Simulation summary

* ZnCdSn2P3Sb in P1: DFT-r2SCAN formation energy -0.2 eV/atom
* RhAl in P4/mmm, #123: PET-OMAD-S (machine-learned potential) elastic Debye temperature 488.1 K
* Ti$_{6}$Ga$_{2}$C in P4/mmm, #123: MACE-MPA-0 (machine-learned potential) lowest optical phonon at the zone centre (negative if imaginary) 123.7 cm⁻¹
* Mg4VPAs6 in Cm: DFT-HSE06 electron effective mass 0.72 m_e
* Zn$_{2}$Hg$_{4}$Se$_{3}$S$_{3}$ in P1, #1, keeping the Cd$_{2}$Hg$_{4}$Se$_{3}$S$_{3}$ lattice: DFT-r2SCAN lowest optical phonon at the zone centre (negative if imaginary) 25.37 cm⁻¹
* Ti8Mo2NiPt in I4/mmm: DFT-HSE06 density of states within about 0.4 eV of the Fermi level 0.983 states/eV per atom
* NbTaV in Imma, #74: MACE-MPA-0 (machine-learned potential) formation energy 0.1 eV/atom
* Au$_{4}$S$_{4}$I$_{3}$Br in P1, #1: optB86b-vdW (remark: doubtful: it includes the strain energy of another functional's geometry) formation energy -0.2 eV/atom
* Na$_{7}$LiO$_{4}$ in P-43m, #215: DFT-PBEsol mean electronic relative permittivity 3.191, long-wavelength refractive index (mean over directions) 1.786, birefringence (extraordinary less ordinary index) 0.000
* Sr2PdZn in R3m: DFT-HSE06 (remark: doubtful) mean Fermi velocity 6.119 10⁵ m/s
* Ti$_{2}$MoTe$_{6}$ in C2/m, #12: r2SCAN+rVV10 mean distance from Ti to its 8 nearest neighbours 2.952 Å
* CsK$_{2}$BiF$_{6}$ in R3, #146, keeping the CsRb$_{2}$BiF$_{6}$ lattice: DFT-HSE06 computed smallest direct gap 6.190 eV
* Ni$_{3}$InN in Pm-3m, #221: PBEsol+SOC density of states within about 0.2 eV of the Fermi level 0.394 states/eV per atom
* FrCsAgInCl$_{6}$ in F-43m, #216: DFT-r2SCAN mean electronic relative permittivity 3.407, long-wavelength refractive index (mean over directions) 1.846, birefringence (extraordinary less ordinary index) 0.000
* MgZrN$_{2}$ in R-3m, #166: PET-OMAD-S (machine-learned potential) shear modulus (Hill average) 128.7 GPa, Young's modulus (Hill average) 313.6 GPa, highest zone-centre vibration of the computed cell 625.2 cm⁻¹, Poisson's ratio (Hill average) 0.218, longitudinal speed of sound in a polycrystal 8.233 km/s, transverse speed of sound in a polycrystal 4.941 km/s
* Ge$_{2}$SeTe in Pmm2, #25: SCAN computed band gap 0.0 eV
* TaMo$_{8}$ in I4/mmm, #139, under +2.25% shear between [001] and [100]: DFT-r2SCAN computed band gap 0.0 eV
* LiCa$_{2}$AlO$_{4}$ in I-42m, #121: DFT-r2SCAN electron effective mass 0.46 m_e
* BiAlO$_{2}$S in P4mm, #99: DFT-PBEsol computed smallest direct gap 3.022 eV
* BaAlF$_{6}$ in Fm-3m, #225: SevenNet-l3i5 (machine-learned potential) (remark: without LO-TO splitting) highest zone-center phonon 558 cm-1
* Nb$_{2}$TiMo$_{3}$ in Cmm2, #35: DFT-r2SCAN electron-phonon coupling constant λ 1.297, electrons' mean free path at 300 K 3.714 nm
* Zr$_{2}$PdSb$_{3}$ in P-4m2, #115, +3% biaxial (001) strain at constant perpendicular cell length: DFT-PBEsol (remark: without LO-TO splitting) highest zone-center phonon 176 cm-1
* ZrNb2MoS8 in P3m1: r2SCAN+D3(BJ) (remark: without LO-TO splitting) highest zone-center phonon 433 cm-1
* Ba$_{2}$CaSbBr$_{2}$Cl in P4/mmm, #123: rev-vdW-DF2 elastic Debye temperature 198.4 K